Simulation summary

Sr2TiSnO6 (space group Amm2) was studied in DFT-PBEsol, where its density equals 5.739 g/cm³, its mean distance to the nearest neighbour equals 2.091 Å, its lattice constant a equals 7.923 Å, its lattice constant b equals 5.646 Å, its lattice constant c equals 5.664 Å and its mean distance from the Sr site to its 12 nearest neighbours equals 2.820 Å.